DFT results

## the gas-phase dissociative ionization e⁻ + GeH2(AsH3) → GeH2 + AsH3⁺ + 2 e⁻
r2SCAN-D4//ωB97X-D3(BJ) results
remark: not checked against measurements
thermodynamic energy threshold E_thr at 0 K: 10.54 eV

## amorphous In-Ga-Zn oxide (In:Ga:Zn = 1:3:2), Zn atom (bonded to 4 O; 3.43 Å from the defect) at an O vacancy holding two H (charge +2; as one H on metal and a hydroxyl; the missing O was bonded to 2 In, 1 Ga and 1 Zn; nearest metals Ga at 1.7 Å, In at 2.2 Å, Zn at 2.6 Å, In at 2.7 Å and Ga at 3.7 Å)
HSE06 on r2SCAN geometries results
remark: such values missed their lab check; a learned potential made the glass
⁶⁷Zn NMR quadrupolar coupling parameter C_Q: 32.8 MHz

## the aqueous cleavage of the Si-Si bond of SiH-Si at a corner of a ten-atom cage cut from silicon and capped with H, as on a (111) face (a cluster model of silicon) by F⁻, 3 further explicit waters, etchant at 1 mol/L, associative path
PBE0-D3(BJ)/SMD//B3LYP-D4 results
remark: this method missed its lab check
effective activation Gibbs energy at 25 °C (maximum rise above the lowest preceding minimum, reactants included): 116.5 kJ/mol
log10 of the Eyring rate constant per bond (s⁻¹) at 25 °C and 1 M etchant: -7.6

## an isolated pair of neutral Ge and Ru atoms, lowest electronic state found, spin-unrestricted
scalar-relativistic r2SCAN results
⟨S²⟩ at 1.3 Å: 0.00
⟨S²⟩ at 1.4 Å: 0.00
⟨S²⟩ at 1.5 Å: 2.01
⟨S²⟩ at 1.6 Å: 2.02
⟨S²⟩ at 1.8 Å: 2.03
⟨S²⟩ at 2 Å: 2.07

## the reaction CH3C(O)2CHC(CH2)O* → CH3C(O)2CC(CH2)O* + H* on Mo(111)
RPBE//rev-vdW-DF2 results
remark: not checked against measurements
energy of reaction with all species adsorbed separately: 0.08 eV

## a-GaZnO (Ga:Zn = 5:1), Ga atom (neighbours O at 1.81, 1.87, 1.90 and 1.92 Å; nearest metal Ga at 3.08 Å; 4.01 Å from the defect) at an O vacancy (charge +1; the missing O was bonded to 3 Ga; nearest metals Ga at 1.8 Å, Ga at 1.9 Å, Ga at 2.9 Å, Zn at 3.7 Å and Ga at 3.7 Å)
LAK on r2SCAN geometries results
remark: a learned potential made the glass; this form is never the stable one in HSE06
s contribution to the local spin moment in the PAW sphere: 0.013 electrons
l = 1 projected spin population in the atom's PAW augmentation sphere: 0.010 electrons
d-projected spin population within the atomic PAW sphere: 0.001 electrons

## amorphous In-Ga-Zn-O (In:Ga:Zn = 1:1:2), O atom (bonded to 4 Zn; 2.49 Å from the defect) at an O vacancy holding two H (charge +2; as one H on metal and a hydroxyl; the missing O was bonded to 1 In and 3 Zn; nearest metals Zn at 2.0 Å, Zn at 2.0 Å, In at 2.1 Å, Zn at 2.4 Å and Zn at 3.6 Å)
r2SCAN results
remark: not checked against measurements; a learned potential made the glass; without the cell's charged background, about 0.2 eV higher per unit of positive charge; with the core hole its sign may differ
initial-state O 1s core-level binding energy shift relative to the O average in the defect-free film: 0.78 eV
initial-state O 1s core-level shift (CLS) from the same atom's binding energy in the pristine structure: 0.78 eV

## amorphous In-Ga-Zn-O (In:Ga:Zn = 3:1:1), O atom (of a hydroxyl; neighbours In at 2.20 Å (which has 5 O), In at 2.26 Å (5 O), In at 2.36 Å (4 O); H at 0.972 Å; 0.97 Å from the defect) at an O vacancy holding two H (charge +2; as one H on metal and a hydroxyl; the missing O was bonded to 2 In and 2 Zn; nearest metals In at 2.0 Å, Zn at 2.2 Å, In at 2.4 Å, Zn at 2.7 Å and Zn at 3.1 Å)
LAK on r2SCAN geometries results
remark: such values missed their lab check; a learned potential made the glass
C_Q(¹⁷O): -5.40 MHz
quadrupolar asymmetry parameter η_Q: 0.39

## wurtzite aluminum nitride [P6_3mc, #186], Si interstitial defect
DD-RSH-CAM results
remark: the guest may have taken a host atom's site
minimum Si–N interatomic distance in charge state +4: 1.68 Å

## pristine ruthenium (0001) substrate, surface Ru atom (bonded to 9 Ru, and to C and Si of the adsorbate; 0.2 Å above the adsorbate-free surface's top heavy atom) beside reacted SiMe3(NHSiMe3) (split into C5H16NSi2 (on Ru) and CH3 (on Ru)), surface coverage 0.99 nm⁻²
r2SCAN+rVV10 results
remark: other products may be lower
shortest Ru-Ru bond distance: 2.65 Å
max. Ru-Ru bond distance: 2.80 Å
length of the Ru-C bond to the adsorbed species: 2.18 Å
length of the Ru-Si bond to the adsorbed species: 2.44 Å

## InGaZnO4 (amorphous), O atom (neighbours Ga at 1.89 Å (which has 4 O), Zn at 2.01 Å (4 O), Zn at 2.11 Å (4 O), In at 2.17 Å (5 O); 2.4 Å from the defect) at an O vacancy holding one H (charge +1; as H on metal; the missing O was bonded to 2 In and 1 Zn; nearest metals In at 2.1 Å, In at 2.1 Å, Zn at 2.3 Å, Ga at 2.9 Å and Zn at 3.1 Å)
LAK on r2SCAN geometries results
remark: such values missed their lab check; a learned potential made the glass; the structure isn't a minimum in HSE06
C_Q(¹⁷O): -1.44 MHz
quadrupolar asymmetry parameter η_Q: 0.74

## β-Ga2O3 [C2/m], vacancy on O's site, fourfold O site, charge +2, no free-carrier scattering, 1e20 defects/cm³, axes b < c < a
r2SCAN + T-matrix and Boltzmann transport results
remark: this method missed its lab check on dopants that give free carriers; the defect's scattering is probably a little low; a lower structure may have been missed; this charge state may not be the stable one
lattice contribution to the thermal conductivity parallel to a at room temperature: 11.8 W/m·K
lattice contribution to the thermal conductivity along [010] at room temperature: 18.3 W/m·K
κ_lat normal to the ab plane at room temperature: 15.4 W/m·K

## bare W(110) following fluorine adsorption, 3.5 × 10¹⁴ cm⁻² F added, 0.85 nm² supercell
r2SCAN+rVV10 results
mean net atomic charge (Bader) of added F with 2 W neighbors: -0.72 e
mean length of the F-W bonds formed by added F with W coordination number 2: 2.116 Å

## gaseous TiMe, name: methyltitanium
ωB97X-D3(BJ) results
Ti–C separation: 2.131 Å

## Ag–W pair (neutral atoms, isolated), state: lowest found, energy reference: free atoms
scalar-relativistic PBE0 results
remark: not checked against measurements
interaction energy at a separation of 0.4 Å: 7796.2 eV
interaction energy at a separation of 0.45 Å: 5382.9 eV
interaction energy at a separation of 0.5 Å: 3805.4 eV
interaction energy at a separation of 0.6 Å: 2053.7 eV
interaction energy at a separation of 0.7 Å: 1174.6 eV
interaction energy at a separation of 0.8 Å: 684.9 eV

## HBr adsorbed on Si0.5Ge0.5(100)-(2×1), with one H on each dimer atom, coverage 0.82 per nm², intact
RPA+rSE@PBEsol//r2SCAN+rVV10 results
remark: not checked against measurements; one random arrangement of the alloy
E_ad (negative values indicate attraction to the surface): -0.21 eV

## cubic boron arsenide [F-43m, #216], As-site O, charge state -1, 2 unpaired electrons, off-center O, free-carrier scattering neglected
r2SCAN + T-matrix and Boltzmann transport results
remark: this method missed its lab check on dopants that give free carriers; leaves out scattering by the defect's spin or reorientation
lattice contribution to the thermal conductivity at room temperature with 1 × 10¹⁷ defects per cm³: 1410 W/m·K
lattice thermal conductivity κ_L (300 K, 1e18 defects/cm³): 1120 W/m·K
κ_L at room temperature with 1 × 10¹⁹ defects/cm³: 428 W/m·K
κ_latt(300 K) at a defect concentration of 1×10²⁰ cm⁻³: 113 W/m·K
phononic thermal conductivity at room temperature with 1 × 10²¹ defects per cubic centimetre: 37.9 W/m·K

## gas-phase reaction AlF3(NH3) → AlF3 + NH3
a collision-limit estimate on CCSD(T)//PBE0-D3(BJ) results
remark: not checked against measurements
log10 of an upper bound on the high-pressure rate constant in s⁻¹ at 200 °C: -0.9
log10 of an upper bound on the high-pressure rate constant in s⁻¹ at 300 °C: 2.2
log10 of an upper bound on the high-pressure rate constant in s⁻¹ at 400 °C: 4.4

## methylated a-SiO2 slab modeling SiOCH, bearing 2.8 Si-CH3 groups and 1.4 OH groups per nm², tricarbonyl(trimethylenemethane)ruthenium adsorbed on a full inhibitor layer of tris(dimethylamino)(methyl)silane (bound by SiMe(NMe2)3 + H* → SiC5H15N2* + C2H7N; 0.7 per nm²), 1.45 nm² slab cell, gas phase at 10 Pa
transition-state theory on HSE06-D3(BJ)//r2SCAN+rVV10 results
remark: not checked against measurements; one patch of a glass that a learned potential made; the slab may have a lower form; with estimated vibrations
log10 θ_mol,eq (fractional, non-reactive) at 250 °C: -8.4

## third transition state in the aqueous cleavage of the Si-N bond of Si(NH2)3-NHBH2 (a cluster model of SiBN) by HF with H3O⁺, 3 further explicit waters, etchant at 1 mol/L, its parts already together, associative path; at this point: 2 H transfers
ωB97M-V/SMD//B3LYP-D4 results
Wiberg bond order between the central Si and the leaving N: 0.74
intrinsic atomic orbital (IAO) charge on the Si center: 1.77 e
IAO charge q(N) of the leaving atom: -0.94 e

## amorphous Si3N4 with 4.3 NH2 and 4.3 NH per nm², reaction N-[C6H12BO2]* + MoCl5 → N-MoCl4* + [C6H12BO2]Cl at a full inhibitor layer of pinacolborane (bound by HBpin + H* → BC6H12O2* + H2; 1.7 per nm²), less one molecule per cell,, 1.16 nm² cell, gas at 10 Pa
transition-state theory on optB88-vdW//r2SCAN+rVV10 results
remark: not checked against measurements; its edge-sharing tetrahedra may be unusually reactive; one patch of a glass that a learned potential made; the slab has a lower form; with estimated vibrations
log10 of the rate constant from the adsorbed state in s⁻¹ at 400 °C: -11.3

## wurtzite CoO(0001) with 5.7 bridging OH per nm² (a model of cobalt's native oxide), reaction C5H7O2* + H* → Hacac at a full inhibitor layer of acetylacetone (enol) (bound by Hacac + OH* → C5H7O2* + H2O; 2.8 per nm²), 1.40 nm² cell
transition-state theory on rev-vdW-DF2//r2SCAN+rVV10 results
remark: r2SCAN+rVV10 missed its lab check on layers' densities and losses; this method nearly closes the oxide's gap
log₁₀ of the net reaction rate per surface site (s⁻¹) at 150 °C, side reactions ignored: -3.5
log₁₀ of the net reaction rate per surface site (s⁻¹) at 250 °C, side reactions ignored: -0.3
log₁₀ of the net reaction rate per surface site (s⁻¹) at 350 °C, side reactions ignored: 1.8
log₁₀ of the net reaction rate per surface site (s⁻¹) at 450 °C, side reactions ignored: 3.4

## amorphous phase of Si2N2O, reaction Si-O + HBr → Si-Br + H-O of one molecule with one Si-O bond, one representative Si–O–Si bridge (angle 145°, bond to be broken 1.6 Å), attacked Si linked to 3 O and 1 N, leaving O to 2 Si, molecule alongside but not yet reacted
r2SCAN+rVV10 results
remark: a learned potential made the glass; other bonds change too
distance of the departing oxygen atom from the attacked silicon atom: 1.62 Å
distance from the molecule-derived Br to the attacked Si site: 3.22 Å
distance between the Br of the molecule and the transferred H: 1.45 Å
leaving O–transferred H separation: 2.68 Å

## Ir [Fm-3m], randomly placed interstitial H atoms, 12.0 per 100 lattice sites
PBEsol results
root-mean-square displacement of atoms from their ideal lattice positions: 0.04 Å
largest principal strain against the perfect crystal at equal volume (in any cell, uncertain by up to 2 points): 0.1 %
mean number of iridium neighbours around an interstitial: 6